orthorhombic MgLi₂SiS₂Se₂ [Fmm2]
functional: DFT-LDA
remark: doubtful: it includes the strain energy of another functional's geometry
energy relative to the ordered C2 structure: 5.121 meV per atom

Ag2Ga2STe3 [P1], P1 order with 67% unlike pairs
functional: DFT (PBEsol)
energy relative to the ordered C2 structure: 0.001 meV per atom

Cu2ZnSnSe2Te2 [P1], P1 order with 67% unlike pairs
functional: r2SCAN meta-GGA
remark: doubtful: it includes the strain energy of another functional's geometry
energy relative to the ordered C2 structure: -3.649 meV per atom

CoAlCl6 [C2/c]
functional: optB88-vdW
energy relative to the ordered C2 structure: -0.066 meV per atom

Li2Al2SeS3 [Fmm2], P1 order with 67% unlike pairs
functional: BLYP
remark: doubtful: it includes the strain energy of another functional's geometry
energy relative to the ordered C2 structure: 25.55 meV per atom

monoclinic strontium yttrium lutetium fluoride SrYLuF₈ [C2/m]
functional: SOGGA11
remark: doubtful: it includes the strain energy of another functional's geometry
energy relative to the ordered C2 structure: -0.276 meV per atom

monoclinic ordered Zr₀.₅Ti₀.₅N [Cm]
functional: HSE06 hybrid DFT
remark: doubtful: it includes the strain energy of another functional's geometry
energy relative to the ordered C2 structure: -9.361 meV per atom

orthorhombic ordered HgSnAs₀.₅Sb₁.₅ [Fmm2]
functional: MS-PBEl
remark: doubtful: it includes the strain energy of another functional's geometry
energy relative to the ordered C2 structure: 11.55 meV per atom